Calculated properties

compound & symmetry & theory & incompressibility [GPa] & observed \\
\hline
NaNbO3 & Pmc21 & r²SCAN & 98 & NaNbO3 (Pbcm): bulk modulus 157.5 GPa (298 K) \\
ordered Ta0.75Nb0.25C & R-3m, #166 & r²SCAN & 332 & - \\
ThAgPO & P4/nmm, #129 & r²SCAN & 127 & - \\
BaCr5S8 & C2/m, #12 & r²SCAN & 71 & - \\
Y2Zr4O11 & Cm, #8 & r²SCAN & 208 & - \\
Ga3OBr5 & P-1 & r2SCAN+rVV10 & 12 & - \\
BaZrTe3 & Pnma, #62 & r2SCAN+rVV10 & 38 & - \\
InBi & P-6m2 & r2SCAN+rVV10 & 48 & - \\
Zn2GeSe4 & I-42m, #121 & r²SCAN & 41 & - \\
Mg4NiGe & P4/nbm & r²SCAN & 61 & - \\
GaB4N5 & P3, #143 & r²SCAN & 311 & - \\
Ba3LaZr2Ti2N8 & C2/m, #12 & r2SCAN+rVV10 & 125 & - \\